Simulation summary

According to r2SCAN, Ga₃Nb₅ (I4/mcm) has a stiffness coefficient c11 of 334 GPa, a stiffness coefficient c12 of 88.4 GPa, a stiffness coefficient c13 of 117 GPa, a stiffness coefficient c33 of 274 GPa, a stiffness coefficient c44 of 94.0 GPa and a stiffness coefficient c66 of 103 GPa.